Simulation summary

According to r2SCAN+rVV10, the reaction RuO4 → RuO4* (between the inhibitors) at a full inhibitor layer of butanoic acid (bound by nPrCOOH → C4H7O2* + ½ H2; 6.1 per nm²), less one molecule per cell, on bare Cu(111) surface (lateral cell area: 1.48 nm²) (remark: not checked against measurements; the inhibitors move aside, over an unknown barrier) has a reaction energy with the products still adsorbed, referenced to the separated reactants of -3.30 eV.
At the ωB97X-D3(BJ) level, gaseous Si(O)H(OH)⁻ (doublet, anion of: hydrido(hydroxo)oxosilicon) shows a Hirshfeld charge q(Si) of 0.03 e, a Hirshfeld partial charge on the terminal oxygen bound to the central silicon of -0.63 e, a Hirshfeld partial charge on the terminal hydrogen bound to the central silicon of -0.14 e, a Hirshfeld partial charge of the OH fragment of -0.26 e, a Hirshfeld spin density on Si of 0.68 and a Hirshfeld spin density on the terminal O of the central Si atom of 0.14.
According to DFT (LDA), perovskite SrZrO3 ((110) film at -2% biaxial strain, space group Pnma, pseudocubic axes a ≤ b) (remark: not checked against measurements) has a lattice parameter a of 4.056 angstrom, a unit-cell dimension b of 4.056 angstrom, a lattice parameter c of 3.974 angstrom, a cell volume per formula unit of 65.31 Å³, an average cation–anion–cation bond angle between linked octahedra of 153.1 ° and a max. cell-angle deviation from 90° of 2.3 °.
According to ωB97M-V/SMD//B3LYP-D4, the second intermediate in the aqueous cleavage of the Ge-Ge bond of GeHF2-GeH3 (a cluster model of germanium) by HF (3 further explicit waters, etchant at 1 mol/L, associative path; at this point: with the bond broken and a new group on the center) has an IAO partial charge of the central Ge of 1.71 e and an IAO atomic charge on the departing Ge atom of -0.32 e.